Computed values

PBEsol predicts that wurtzite GaN with 8.33% Ca and 8.33% Si on the cation sublattice ((0001) film at 0% biaxial strain, one quasi-random Ga40Ca4Si4N48 cell) (remark: not checked against measurements) has an electromechanical coupling kt² of 1.8 %.
LDA predicts that Cd-doped wurtzite ZnO with Cd on 8.33% of cation sites ((0001) film at -2% biaxial strain, one quasi-random Zn44Cd4O48 cell) (remark: not checked against measurements) has an electromechanical coupling kt² of 5.0 %.
PBEsol predicts that wurtzite ZnS with Ca on 25% of the cation sites (stress-free, one quasi-random Zn36Ca12S48 cell) (remark: not checked against measurements) has an electromechanical coupling kt² of 6.1 %.